Ba$_2$CaSeO$_6$ (space group Fm$\bar{3}$m); diffusion Monte Carlo on cohesion (with LDA's fixed nodes, against r2SCAN); change in cohesive energy on going from DFT to diffusion QMC: -0.09 eV per atom